Computed values

According to DFT (r2SCAN), an isolated Cu impurity in δ-tantalum nitride (remark: it replaces Ta; with a chemical potential of -0.6 eV for the replaced atom) has a heat of solution with respect to the pure elemental solute of 0.52 eV.
At the DFT (r2SCAN) level, an isolated Si impurity in Ca$_{2}$RuO$_{4}$ (dicalcium ruthenate) (space group #14) (remark: it replaces Ru; with a chemical potential of -0.4 eV for the replaced atom) shows a heat of solution with respect to the pure elemental solute of -5.34 eV.
At the DFT (r2SCAN) level, an isolated Cu impurity in anti-rutile dititanium nitride (remark: it replaces N; with a chemical potential of -4.37 eV for the replaced atom) shows a heat of solution with respect to the pure elemental solute of 2.76 eV.
According to DFT (r2SCAN), an isolated Nb impurity in bcc tantalum (remark: it replaces Ta) has a heat of solution with respect to the pure elemental solute of -0.01 eV, a heat of solution ΔH$_{sol}$ at the solubility limit of -0.01 eV, a solute relaxation volume of 0.0 Å³ per solute atom and a strongest impurity–vacancy binding energy (vacancy on a neighbouring site) of -0.01 eV.